* C8H14ClN3O4S (space group P21): HSE06 hybrid DFT computed E_gap 4.16 eV